Computed values

Task: estimate the HSE06 result for ordered Ga0.25Al0.75Sb (space group #156).
Answer: calculated band gap 1.13 eV

Q: What does HSE06 give for Cs2K2Cd4AsP3 (space group #8)?
A: The calculated band gap is 0.80 eV.

Task: estimate the HSEsol result for Cd6ZnSe3Te4 (space group #160).
Answer: calculated band gap 1.01 eV

Q: What does r²SCAN give for CdZnOS (space group #129)?
A: The calculated band gap is 0.00 eV.